[r²SCAN] tetragonal AgNa₂PO₄ (100) surface (I4̄2m), 7.2 Å thick: EA = 3.95 eV
[HSE06] orthorhombic SnCs₂BrI₃ (100) surface (Immm), 8.6 Å thick: EA = 3.02 eV
[GAM] monoclinic ordered PbS₀.₂Te₀.₈ (110) surface (C2/m), 8.5 Å thick: EA = 3.56 eV
[HSE06] Mo2S2SeTe, sheet (remark: doubtful): EA = 3.59 eV
[HSEsol] monoclinic Sb₆Se₂Te₇ (Cm), 2D slab, 2 layers thick (remark: doubtful): EA = 4.27 eV
[GAM] rhombohedral cadmium metastannate (CdSnO₃) (R3c), (112̄0) surface, 11.1 Å thick: EA = 5.46 eV
[HSE06] RbAgO2 (C2/c), (100) surface, 13.1 Å film: EA = 2.80 eV
[N12-SX] orthorhombic ZnHgSeTe (010) surface (Pmn2₁), 8.7 Å thick (remark: doubtful: this k-mesh is coarse for a metal): EA = 3.51 eV